Crystal; Space group; Case; Method; Calculated lowest direct bandgap [eV]
Bi3AsSe3; P21/m; -; HSE12s; 0.842
rubidium silver fluoride (RbAgF2); R-3m; (10-10) face, 3.5 Å thick; LDA; 2.418